| crystal | space group | case | method | result |
|---|---|---|---|---|
| HfTi3C4 | R-3m | - | r2SCAN meta-GGA | cell volume per atom 10.7 Å3/atom |
| monoclinic BaSc8As4Se6 | P2/m | - | DFT (PBEsol) | calculated E_gap 0.00 eV |
| monoclinic Y2AlN3 | C2/c | - | HSE06 hybrid DFT | calculated smallest direct band-gap energy E_g,dir 2.90 eV; calculated energy gap including spin-orbit interaction 2.67 eV |
| (0 0 1)-oriented tetragonal MoSn15Ge16Si32 surface | P-4 | - | r2SCAN meta-GGA | surface energy 1.04 J/m² |
| Hf2Ni2AlSb | I-42d | - | r2SCAN meta-GGA | theoretical density 9.66 g cm⁻³; energy above the lowest-energy combination of other phases -44 meV per atom; cohesive energy E_c 5.40 eV atom⁻¹ |
| (1 2 -6)-oriented monoclinic NaSr4GaAs2Te3 surface | C2/c | - | r2SCAN+rVV10 | surface energy 0.43 J/m² |
| hexagonal CaAl3 | P63/mmc | - | r2SCAN meta-GGA | E_form -0.26 eV atom⁻¹ |
| hexagonal Pt3Ag3Ga | P-6m2 | - | r2SCAN meta-GGA | E_form -0.24 eV atom⁻¹ |
| rhombohedral Th5N6H2 | R-3m | - | r2SCAN meta-GGA | E_form -1.65 eV atom⁻¹ |
| orthorhombic KBaNbS4 | Pnma | - | an optimally tuned hybrid with spin-orbit coupling | calculated E_gap 3.64 eV |
| V3Co2B4 | Immm | (010) surface | r2SCAN meta-GGA | surface energy 3.24 J/m² |
| GdHS | P-6m2 | - | HSE06 hybrid DFT | calculated smallest direct band-gap energy E_g,dir 3.18 eV; calculated energy gap including spin-orbit interaction 2.49 eV |
| monoclinic CsLiAl2Te2Se2 | C2/m | - | r2SCAN+rVV10 | theoretical density 4.04 g cm⁻³; energy above the lowest-energy combination of other phases 44 meV per atom; cohesive energy E_c 3.62 eV atom⁻¹ |
| trigonal CuScS2 | P3m1 | - | r2SCANh | net magnetization 0.00 μB/atom |
| monoclinic Tl3ScIn2Se6 | C2/m | - | r2SCAN+rVV10 | E_form -0.90 eV atom⁻¹ |
| In24GeBi22Te | Pmm2 | - | r2SCAN+rVV10 | shear modulus of elasticity 17 GPa; Young's modulus of elasticity 44 GPa |